Simulation summary

| Formula | Space group | System | Functional | Remark | Ionization energy [eV] |
|---|---|---|---|---|---|
| monoclinic strontium platinum hafnium oxide (Sr2PtHfO6) | P21/c | (001) surface, 2 O termination above PtHf, from the bulk band edges | HSE06 hybrid DFT | - | 6.03 |
| orthorhombic lithium barium copper oxide (LiBa2Cu3O6) | Fmmm | (001) surface, half a layer of Ba termination above 2 O, from the bulk band edges | HSE06 hybrid DFT | - | 2.83 |
| trigonal barium indium gallium fluoride (BaInGaF6) | P3m1 | (11-22) surface, F termination above half a layer of F and GaF, from the bulk band edges | HSE06 hybrid DFT | - | 5.83 |
| tetragonal barium zirconium nitride (BaZrN2) | P4/nmm | (001) surface, Ba termination above N, from the bulk band edges | r2SCAN meta-GGA | - | 2.19 |
| triclinic C5H5CoN5O3 | P-1 | (010) surface, N termination above H, from the bulk band edges | r2SCAN+rVV10 | - | 5.94 |
| bandylite (Cu[B(OH)4]Cl) | - | (102) surface, half a layer of H termination above O (out of OH), half a layer of Cu2O2H2Cl2, H (out of OH), BO, O, half a layer of H and 2 H, from the bulk band edges | HSE06 hybrid DFT | - | 7.64 |
| Sr2FeSbO6 | I4/m | (001) surface, ending in Sr2O2 over FeSbO4, from the bulk band edges | r2SCAN+U | - | 3.85 |
| In2MoO6 | P42/mnm | (110) surface, ending in O over 2 O, from the bulk band edges | r2SCAN meta-GGA | - | 7.53 |
| CuAu-ordered GaAlAs2 | P-4m2 | (100) surface, ending in GaAs over AlAs, from the bulk band edges | HSE06 hybrid DFT | - | 5.59 |
| orthorhombic scandium aluminum telluride (ScAlTe3) | Ama2 | (010) surface, Te termination above Te and Al, from the bulk band edges | r2SCAN+rVV10 | - | 5.38 |
| scheelite-type SrMoO4 | I41/a | (001) surface, ending in 2 O over SrMo, from the bulk band edges | HSE06 hybrid DFT | - | 8.26 |
| monoclinic Ba2WO3F4 | Cc | (010) surface, BaO termination above F, from the bulk band edges | r2SCAN meta-GGA | - | 7.83 |
| monoclinic K(H2SO4)(HSO4) | P21/c | (011) surface, 2 O termination above H, from the bulk band edges | r2SCAN meta-GGA | - | 7.94 |
| BiGaTeO6 | P312 | (11-20) surface, ending in half a plane of O over half a plane of O and O, from the bulk band edges | HSE06 hybrid DFT | - | 7.21 |
| orthorhombic Ag2Zr(SeO3)2F2 | Cmce | (131) surface, F termination above SeO2, from the bulk band edges | HSE06 hybrid DFT | - | 7.08 |
| monoclinic lanthanum manganese vanadium oxide (La2MnVO6) | P21/c | (001) surface, La2O2 termination above 2 O, from the bulk band edges | r2SCAN+U | - | 2.36 |
| monoclinic ordered Sb2Se1.5S1.5 | P21/m | (10-1) surface, Se termination above Se, from the bulk band edges | r2SCAN+rVV10 | - | 5.83 |
| cordierite (Mg2Al4Si5O18) | - | (111) surface, half a layer of O termination above O, from the bulk band edges | HSE06 hybrid DFT | - | 9.10 |
| tetragonal BaZnPF | P4/nmm | (101) surface, P termination above ZnF, from the bulk band edges | HSE06 hybrid DFT | - | 4.55 |
| orthorhombic barium niobium oxide (BaNb8O14) | Pbam | (010) surface, O termination above half a layer of O and 2 Nb, from the bulk band edges | r2SCAN meta-GGA | - | 6.09 |
| tetragonal dicalcium manganate | I4/mmm | (101) surface, MnO termination above O, from the bulk band edges | HSE06 hybrid DFT | - | 6.17 |
| orthorhombic holmium orthoferrite | Pnma | (100) surface, 2 O termination above Ho, from the bulk band edges | r2SCAN+U | 4f levels left out | 6.29 |
| monoclinic P2Se2O9 | Cc | (010) surface, O (out of SeO2) termination above SeO (out of SeO2) and PO, from the bulk band edges | r2SCAN meta-GGA | - | 8.72 |
| Sr3GaRhO6 | R-3c | (01-12) surface, ending in half a plane of SrGa over O, from the bulk band edges | HSE06 hybrid DFT | - | 4.04 |